Computed values

RuScSrO6 in P312, trigonal | r²SCAN | λ at the reflectance dip 500 nm | dip reflectance 30 %
Nb2Ru5GaSi2 in P4/mbm | r²SCAN | λ at the reflectance dip 550 nm | dip reflectance 49 %
Fe2AlSi in Pm-3m | r²SCAN | λ at the reflectance dip 440 nm | dip reflectance 40 %
ScMg3Zn4 in I4/mmm | r²SCAN | λ at the reflectance dip 430 nm | dip reflectance 59 %
InCuPdLa in R3m, rhombohedral | r²SCAN | λ at the reflectance dip 480 nm | dip reflectance 37 %
Bi3Pd2Sr3 in Cmcm, orthorhombic | r2SCAN+rVV10 | λ at the reflectance dip 520 nm | dip reflectance 35 %
Sr2Cu4SnSb3 in P-4m2 | r²SCAN | λ at the reflectance dip 630 nm | dip reflectance 33 %
CoGa2 in I4/mmm | r²SCAN | λ at the reflectance dip 440 nm | dip reflectance 41 %